Calculated properties

Crystal, Symmetry, Case, Theory, Remark, Result
ScP (scandium phosphide), No. 194, "(11-20) face, 5.5 Å thin film", GGA-PBEsol, -, E_surf 1.68 J/m2
AlB2N3, -, sheet, PET-MAD-S 1.6 (machine-learned potential), doubtful: the cell and its end members may not have kept one structure, mixing enthalpy ΔH_mix with respect to BN and AlN in the same 2D structure 108.9 meV atom⁻¹